Simulation summary

When Ti8MnWCo2 (C2/m) (shear strain of +4.5% between the [100] and [010] directions) is calculated with BEEF-vdW, the density of states within about 0.4 eV of the Fermi level is 1.349 states/eV per atom.
When ScCrO4 (I41/amd) (spins alternating (001) planes) is calculated with OFR2, the density of states within about 0.4 eV of the Fermi level is 0.393 states/eV per atom and the largest spin moment on one atom is 0.845 μB.
We ran SOGGA on YNiS3 (Pnma) ((001) in-plane biaxial strain of -2%) and found that its density of states within about 0.4 eV of the Fermi level is 0.508 states/eV per atom.
We ran r2SCAN on Ti6NbAl5 (Cmmm) ((010) in-plane biaxial strain of +0.8%) and found that its density of states within about 0.4 eV of the Fermi level is 0.790 states/eV per atom, its energy relative to the unstrained cell is 1.645 meV/atom and its mean in-plane stress, positive in tension is 1.959 GPa.
When TiPtSe4 (P-3m1) is calculated with GFN1-xTB (tight binding) (remark: doubtful: it relaxed to a cell whose proportions differ from the given one's by over 8%), the density of states within about 0.4 eV of the Fermi level is 1.294 states/eV per atom.
When Ta4W3Ru (Pmmm) is calculated with PBEsol, the density of states within about 0.4 eV of the Fermi level is 0.504 states/eV per atom.
When TiSn3S4Te4 (C2) ((100) in-plane biaxial strain of -1.5%) is calculated with PBEsol, the density of states within about 0.4 eV of the Fermi level is 0.399 states/eV per atom, the energy relative to the unstrained cell is 1.602 meV/atom and the mean in-plane stress, positive in tension is -0.548 GPa.
When VWMoPd (P4mm) (P4mm order with 43% unlike pairs) is calculated with r2SCAN, the density of states within about 0.4 eV of the Fermi level is 0.652 states/eV per atom and the energy relative to the I4mm order is -36.36 meV/atom.
We ran WC on Pb3ZrTiRuO9 (Amm2) ((100) in-plane biaxial strain of -1.2%) and found that its density of states within about 0.4 eV of the Fermi level is 0.213 states/eV per atom, its spin polarisation near the Fermi level is -35.35 % and its largest spin moment on one atom is 1.274 μB.
When Mn5Co6Ge (Immm) (uniaxial strain ε = +1% along [001]) is calculated with r2SCAN, the density of states within about 0.4 eV of the Fermi level is 0.654 states/eV per atom, the spin polarisation near the Fermi level is 58.88 %, the largest spin moment on one atom is 3.153 μB, the energy relative to the unstrained cell is 1.163 meV/atom and the uniaxial stress, positive in tension is 3.184 GPa.
When Ir2AgRh3Ni2Al8 (Amm2) is calculated with r2SCAN+rVV10, the density of states within about 0.4 eV of the Fermi level is 0.375 states/eV per atom.
When La4Ge2SSe (Cmmm) is calculated with r2SCAN, the density of states within about 0.4 eV of the Fermi level is 0.309 states/eV per atom and the energy relative to the P2/m order is -25.67 meV/atom.
When Pd3Au8 (C2/m) is calculated with LAK, the density of states within about 0.4 eV of the Fermi level is 0.263 states/eV per atom.
We ran r2SCAN on Nb6CoRh (P-4m2) and found that its density of states within about 0.4 eV of the Fermi level is 0.880 states/eV per atom.
When U4Te3O4 (I4/mmm) (+4.5% strain along the [001] axis, no transverse cell relaxation) is calculated with PBEsol (remark: doubtful), the density of states within about 0.4 eV of the Fermi level is 1.804 states/eV per atom and the spin polarisation near the Fermi level is 95.14 %.
When La4Zn3 (R-3) is calculated with HSE06, the density of states within about 0.4 eV of the Fermi level is 0.933 states/eV per atom.
We ran MVS on orthorhombic La2CuO4 ((001) in-plane biaxial strain of +3%) and found that its density of states within about 0.4 eV of the Fermi level is 0.141 states/eV per atom.
We ran LDA on AgSnBi (P-43m) and found that its density of states within about 0.4 eV of the Fermi level is 0.532 states/eV per atom.
When PbO2 (Pnma) ((010) in-plane biaxial strain of +1.5%) is calculated with r2SCAN (remark: doubtful: the average over energy may be far from the value at the Fermi level itself, and can even change the other way), the density of states within about 0.4 eV of the Fermi level is 0.576 states/eV per atom.
We ran r2SCAN on Ti2Ir2CoCuAl2 (P-4m2) (120° spin-spiral state) and found that its density of states within about 0.4 eV of the Fermi level is 0.490 states/eV per atom, its largest spin moment on one atom is 1.467 μB and its energy relative to the parallel start is 37.37 meV per Co atom.
We ran HSE06 on Nb2VPt (P42/mmc) (ISPIN = 1) and found that its density of states within about 0.4 eV of the Fermi level is 0.821 states/eV per atom and its energy relative to the ferromagnetic start is 293.7 meV per V atom.
We ran AM05 on NaTi2O4 (Pnma) and found that its density of states within about 0.4 eV of the Fermi level is 0.533 states/eV per atom, its spin polarisation near the Fermi level is 40.18 % and its largest spin moment on one atom is 0.445 μB.
When Mn2Pt3Zn (P-3m1) is calculated with r2SCAN (remark: not the ground state), the density of states within about 0.4 eV of the Fermi level is 0.411 states/eV per atom, the spin polarisation near the Fermi level is -21.24 % and the largest spin moment on one atom is 4.099 μB.
When HfZrCu2Ga2 (P-6m2) (uniaxial strain ε = +0.5% along [0001]) is calculated with PBEsol, the density of states within about 0.4 eV of the Fermi level is 0.667 states/eV per atom, the energy relative to the unstrained cell is 0.082 meV/atom and the uniaxial stress, positive in tension is 0.413 GPa.